Simulation summary

* hexagonal lanthana (P-3m1, trigonal), fluorine replacing oxygen neighboring germanium replacing lanthanum, net charge +1, electron spin 1/2, host O site with 6 bonds to La averaging 2.73 Å, symmetry close to Cs: DD-PBE0 on HSE06 geometries (remark: this charge is never the stable one) spin population summed over all F atoms 0.02 electrons, spin population summed over all Ge atoms 0.42 electrons, spin population summed over all La atoms 0.06 electrons, spin population summed over all O atoms 0.50 electrons
* monoclinic zirconium dioxide (P21/c, monoclinic), fluorine replacing oxygen neighboring yttrium replacing zirconium, charge state -1, total spin 1/2, O site with CN = 3 (avg. O–Zr 2.09 Å), point group ≈ C1: DD-PBE0 on HSE06 geometries spin population summed over all F atoms 0.01 electrons, spin population summed over all O atoms 0.30 electrons, spin population summed over all Y atoms 0.00 electrons, spin population summed over all Zr atoms 0.69 electrons
* hafnium orthosilicate (HfSiO4) (I41/amd, tetragonal), fluorine replacing oxygen neighboring nitrogen replacing oxygen, q = +1, S = 1/2, approximate Cs symmetry: HSE06 spin population summed over all F atoms 0.00 electrons, spin population summed over all Hf atoms -0.01 electrons, spin population summed over all N atoms 0.87 electrons, spin population summed over all O atoms 0.13 electrons, spin population summed over all Si atoms 0.01 electrons
* monoclinic HfO2 (P21/c), F on O's site next to La on Hf's site, charge -1, spin 1/2, on the O site with 3 Hf at a mean 2.08 Å, about C1 symmetry: DD-PBE0 on HSE06 geometries (remark: this charge is never the stable one) spin population summed over all F atoms 0.01 electrons, spin population summed over all Hf atoms 0.64 electrons, spin population summed over all La atoms 0.00 electrons, spin population summed over all O atoms 0.35 electrons
* sinoite (disilicon dinitride oxide), fluorine replacing oxygen neighboring phosphorus replacing silicon, q = +1, S = 1/2, approximately C1 symmetry: r2SCAN on HSE06 geometries spin population summed over all F atoms 0.00 electrons, spin population summed over all N atoms 0.39 electrons, spin population summed over all O atoms 0.06 electrons, spin population summed over all P atoms 0.53 electrons, spin population summed over all Si atoms 0.02 electrons
* cubic yttria (Ia-3, cubic), fluorine replacing oxygen neighboring fluorine replacing oxygen, q = +1, S = 1/2, approximately C1 symmetry: HSE06 (remark: this charge is never the stable one) spin population summed over all F atoms 0.19 electrons, spin population summed over all O atoms 0.29 electrons, spin population summed over all Y atoms 0.53 electrons
* zircon (ZrSiO4), fluorine replacing oxygen neighboring phosphorus replacing silicon, q = -1, S = 1/2, approximately C1 symmetry: DD-PBE0 on HSE06 geometries (remark: this charge is never the stable one) spin population summed over all F atoms 0.06 electrons, spin population summed over all O atoms 0.21 electrons, spin population summed over all P atoms 0.04 electrons, spin population summed over all Si atoms 0.02 electrons, spin population summed over all Zr atoms 0.67 electrons